Within r²SCAN+rVV10, a S interstitial (S_{i}) in Y3As2Te (P-3m1) is found to have a binding energy of one added S atom of -0.55 eV, a volume that one added S atom takes up of 28.0 Å³ and a change of the cell's net moment with one S atom added of 0.00 μB.
A S interstitial (S_{i}) in Hg4BeSe5 (I-4) was studied in r²SCAN+rVV10, where its binding energy of one added S atom equals -1.02 eV, its volume that one added S atom takes up equals 18.2 Å³ and its change of the cell's net moment with one S atom added equals 0.00 μB.
Within r²SCAN+rVV10, interstitial S in Ta4BTe8 (Pbam) (remark: with the framework broken) is found to have a binding energy of one added S atom of 0.20 eV.
Within r²SCAN, interstitial S in Fe8Pt (I4/mmm) is found to have a binding energy of one added S atom of -1.91 eV, a volume that one added S atom takes up of 17.8 Å³ and a change of the cell's net moment with one S atom added of -0.05 μB.
A S interstitial (S_{i}) in GaAl3O6 (R-3) was studied in r²SCAN (remark: with one O atom pushed out of its site), where its binding energy of one added S atom equals -8.12 eV and its volume that one added S atom takes up equals 22.2 Å³.
Interstitial S in Gd2Mo3O12 (Pba2) was studied in r²SCAN, where its binding energy of one added S atom equals -1.69 eV, its volume that one added S atom takes up equals 1.9 Å³ and its change of the cell's net moment with one S atom added equals 0.00 μB.
A S interstitial (S_{i}) in Ca2Ga3 (Fdd2) was studied in r²SCAN (remark: sensitive to the k-mesh, with the framework broken), where its binding energy of one added S atom equals 1.36 eV.
Interstitial S in SrLaNi8B2 (P6/mmm) was studied in r²SCAN, where its binding energy of one added S atom equals 0.16 eV, its volume that one added S atom takes up equals 21.2 Å³ and its change of the cell's net moment with one S atom added equals 0.00 μB.
Within r²SCAN, a S interstitial (S_{i}) in Mo5C2 (C2/c) is found to have a binding energy of one added S atom of -1.43 eV, a volume that one added S atom takes up of 15.8 Å³ and a change of the cell's net moment with one S atom added of 0.00 μB.
Within r²SCAN, interstitial S in ScIrO4 (P21/c) (remark: with the framework broken) is found to have a binding energy of one added S atom of -0.42 eV.
A S interstitial (S_{i}) in Hf11N12 (P-1) was studied in r²SCAN, where its binding energy of one added S atom equals -3.64 eV, its volume that one added S atom takes up equals 12.5 Å³ and its change of the cell's net moment with one S atom added equals 0.00 μB.
Within r²SCAN, a S interstitial (S_{i}) in Y4Si3 (I-43d) is found to have a binding energy of one added S atom of 0.67 eV, a volume that one added S atom takes up of 23.2 Å³ and a change of the cell's net moment with one S atom added of 0.00 μB.
Within r²SCAN, a S interstitial (S_{i}) in scandium(III) oxide (R-3c) is found to have a binding energy of one added S atom of -4.45 eV, a volume that one added S atom takes up of 13.3 Å³ and a change of the cell's net moment with one S atom added of 0.00 μB.
A S interstitial (S_{i}) in hexagonal pentatitanium trisilicide was studied in r²SCAN, where its binding energy of one added S atom equals 3.29 eV, its volume that one added S atom takes up equals 9.0 Å³ and its change of the cell's net moment with one S atom added equals 0.00 μB.
Within r²SCAN, a S interstitial (S_{i}) in PrMg5 (P6/mmm) (remark: 4f moments left out) is found to have a binding energy of one added S atom of 2.51 eV, a volume that one added S atom takes up of 12.9 Å³ and a change of the cell's net moment with one S atom added of 0.00 μB.
A S interstitial (S_{i}) in hafnium zirconate (P21/c) was studied in r²SCAN, where its binding energy of one added S atom equals -4.06 eV, its volume that one added S atom takes up equals 8.5 Å³ and its change of the cell's net moment with one S atom added equals 0.00 μB.